Simulation summary

Compound & System & Method & Remark & Result \\
\hline
interstitial O near the interface of amorphous Al2O3 on amorphous In3GaZn2O8 & 5.6 Å into the amorphous Al2O3 from interface 1, bonded to 1 Al + 1 O at charge 0, bonded to 3 Al at charge -2 & hybrid DFT (HSE06) & one site in one model; a metastable level; the defect moves or rebonds away from this site; its depth differs with its charge; this method missed its lab check & 0/-1 CTL referenced to the VBM of amorphous In$_3$GaZn$_2$O$_8$ 2.18 eV; E$_{CBM}$(a-In$_3$GaZn$_2$O$_8$) − ε(0/-1) 0.08 eV; 0/-1 CTL referenced to the VBM of amorphous Al$_2$O$_3$ 2.29 eV; E$_{CBM}$(a-Al$_2$O$_3$) − ε(0/-1) 3.15 eV; -1/-2 CTL referenced to the VBM of amorphous In$_3$GaZn$_2$O$_8$ 1.92 eV; E$_{CBM}$(a-In$_3$GaZn$_2$O$_8$) − ε(-1/-2) 0.34 eV \\
In on Hf's site near the interface of amorphous HfO2 on amorphous In3GaZn2O8 & 0.7 Å into the amorphous HfO2 from interface 2, at a site bonded to 8 O & HISS & one site in one model; a metastable level in HSE06; includes a wider rearrangement of the stack; involves a charge at which the stack's own anions bond to each other; the same calculation in HSE06 missed its lab check & +1/0 CTL referenced to the VBM of amorphous In$_3$GaZn$_2$O$_8$ 1.60 eV \\